Computed values

- Rb2InBiCl6 in Fm-3m: M06-2X calculated lowest direct band-gap energy E_dir 3.786 eV, median optical transition energy 8.307 eV
- In4AlP4As in R3m, rhombohedral, (11-20) biaxial strain, ε_∥ = +2%, ε_⊥ = 0: HSE06 calculated lowest direct band-gap energy E_dir 1.006 eV, elastic strain energy 10.10 meV per atom, ⟨σ_∥⟩ (tension positive) 3.117 GPa
- Pb3O4 (trilead tetraoxide) in Pbam, orthorhombic, pressurized to 6 GPa: r²SCAN calculated lowest direct band-gap energy E_dir 1.503 eV
- CaInAlF6 in P312, trigonal: GGA-PBEsol calculated lowest direct band-gap energy E_dir 4.243 eV
- KLiNb2S6 in R3, +3% biaxial strain in the (10-10) plane: r²SCAN calculated lowest direct band-gap energy E_dir 1.570 eV
- C3H6N2S in P21/c, at 2 GPa: HSE06+D3(BJ) (remark: doubtful: the cell isn't fully relaxed) calculated lowest direct band-gap energy E_dir 4.757 eV
- HfZr2S5Te in P1, -2% biaxial strain in the (001) plane: HSE06+D3 calculated lowest direct band-gap energy E_dir 1.700 eV, hole effective mass m_h* harmonically averaged over directions 0.354 m0, elastic strain energy 9.499 meV per atom, ⟨σ_∥⟩ (tension positive) -3.067 GPa
- RbKCu2H4 in F-43m: SCAN calculated lowest direct band-gap energy E_dir 2.285 eV
- Sn3Pb3STe5 in Cm, monoclinic: GGA-PBEsol (remark: doubtful: the gap is so narrow that the bands may be crossed or inverted) calculated lowest direct band-gap energy E_dir 0.140 eV
- ScInO3 in Pmn2_1, orthorhombic: r²SCANh calculated lowest direct band-gap energy E_dir 3.985 eV
- CsKLiSb in P2_1/m, monoclinic: HSE06 calculated lowest direct band-gap energy E_dir 1.866 eV, hole effective mass m_h* harmonically averaged over directions 1.667 m0
- Sr2AuSb in Fm-3m, cubic: LMBJ calculated lowest direct band-gap energy E_dir 1.137 eV
- Cu6V2S4TeSe3 in Cm, monoclinic, (001) biaxial strain, ε_∥ = +1%, ε_⊥ = 0: HSE06 calculated lowest direct band-gap energy E_dir 1.810 eV
- AgCN (silver(I) cyanide) in R3m, rhombohedral, (11-20) plane strained biaxially by +0.5%: GW (G0W0@PBEsol) calculated lowest direct band-gap energy E_dir 6.021 eV
- Cs2InBiI6 in R3, rhombohedral, under +1.5% shear between [1-100] and [0001]: B3LYP (remark: doubtful: the cells may differ in a second way, such as a distortion that only some of them made, so their differences needn't come from the stated change) calculated lowest direct band-gap energy E_dir 1.249 eV
- ScAgSe2 in P3m1, trigonal: GW (G0W0@r²SCAN) calculated lowest direct band-gap energy E_dir 2.619 eV
- AlBN2 in Pmm2, orthorhombic, pressurized to 4 GPa: HSE06 calculated lowest direct band-gap energy E_dir 4.160 eV
- NaGaAs in C2/m: revM11 calculated lowest direct band-gap energy E_dir 4.631 eV
- BaCuSeF in P4/nmm, tetragonal: HSE06 calculated lowest direct band-gap energy E_dir 2.623 eV, hole effective mass m_h* harmonically averaged over directions 0.725 m0 [experimental value: band gap = 3.0 eV (P4/nmm, 298 K, bulk, undoped)]
- MgIn2Se2Te2 in C2: HSE06 calculated lowest direct band-gap energy E_dir 1.905 eV, Hill shear modulus 14.36 GPa, Hill Young's modulus E_H 36.41 GPa, Poisson's ratio (Hill) 0.268, v_L (polycrystal) 3.052 km s⁻¹, aggregate shear-wave velocity V_S 1.719 km s⁻¹
- TaVP2O10 in P4mm, tetragonal: HSE06 calculated lowest direct band-gap energy E_dir 3.232 eV, median optical transition energy 9.578 eV
- Cd8SeS3Te4 in Pm, monoclinic, pressurized to 2 GPa: HSE06 calculated lowest direct band-gap energy E_dir 0.909 eV
- CH3N3O2Se in P-1, triclinic, in the CH3N3O2S lattice: LDA calculated lowest direct band-gap energy E_dir 3.483 eV
- Ca2TeSe in P4/mmm, tetragonal: AM05 (remark: doubtful: the gap is so narrow that the bands may be crossed or inverted) calculated lowest direct band-gap energy E_dir 0.138 eV